fluorinated wurtzite ZnO(10-10), with 11.9 F per nm², surface Zn atom (bonded to O and 2 F, and to N of the adsorbate; 0.1 Å below the adsorbate-free surface's top heavy atom) beside intact adsorbed SiMe3(NMe2), coverage 0.75 per nm² | r2SCAN+rVV10 (remark: the surface is metastable, as it has a lower form; a bond of the surface opens) | length of the Zn–O bond 1.92 Å | minimum Zn–F bond length 1.95 Å | largest bond length d(Zn–F) 1.98 Å | interatomic distance of the Zn-N bond (substrate to adsorbate) 2.02 Å